Computed values

| Formula | Space group | Functional | Remark | Result |
|---|---|---|---|---|
| PbFCl-type LaSF(001) deposited on cubic GaP(110) | - | r2SCAN+rVV10 | - | work per unit area to separate the interface into two free surfaces 0.222 J m-2; d_min (film–substrate) 2.15 angstrom; interfacial dipole -0.353 eV |
| Ir(111)/Ga₂O₃(100) (β-gallia structure) | - | r2SCAN+rVV10 | - | film–substrate separation 2.33 angstrom |
| cubic PrB₆(111) deposited on cubic Fe₃O₄(111) | - | r2SCAN+rVV10 | - | work per unit area to separate the interface into two free surfaces 2.11 J m-2; d_min (film–substrate) 2.05 angstrom; contact potential difference 0.396 eV |
| Zn/SiGe(110) interface | - | r2SCAN with HSE06 band edges | - | Schottky barrier height for electrons 0.702 eV; Schottky barrier height for holes 0.333 eV |
| Pna21 CdP2(100) on P3121 Te(10-10) | - | r2SCAN+rVV10 | - | work per unit area to separate the interface into two free surfaces 0.427 J m-2; d_min (film–substrate) 2.99 angstrom; interfacial dipole 0.0242 eV |
| spinel MgSc₂S₄(100) deposited on cubic MgS(100), fit 2 | - | r2SCAN+rVV10 | - | work per unit area to separate the interface into two free surfaces 0.370 J m-2; d_min (film–substrate) 2.53 angstrom; interfacial dipole 1.11 eV |
| rhombohedral CsICl₂(123̄2) on a cubic InP(110) substrate | - | r2SCAN+rVV10 with HSE06 band edges | - | Ev(CsICl₂) - Ev(InP) -1.30 eV; Ec(CsICl₂) - Ec(InP) 0.525 eV |
| Ti₄ZnN₂ | Cmcm, #63 | r²SCAN | - | heat of formation -1.28 eV/atom |
| BaZnS₂ | Pnma, #62 | r²SCAN | - | atomic volume 24.9 Å³/atom |
| I4/mmm Pt2Si(112) on P213 ZrOS(110) | - | r2SCAN+rVV10 | this method failed a lab check: work of separation | work per unit area to separate the interface into two free surfaces 1.59 J m-2 |
| rhombohedral InBO₃(101̄4) on a cubic C(100) substrate | - | r2SCAN+rVV10 with HSE06 band edges | - | Ev(InBO₃) - Ev(C) -2.34 eV; Ec(InBO₃) - Ec(C) -2.88 eV |
| Mg3ZnTe4 | P-43m | r²SCAN | - | high-frequency dielectric constant ε∞ (r2SCAN) 5.57 |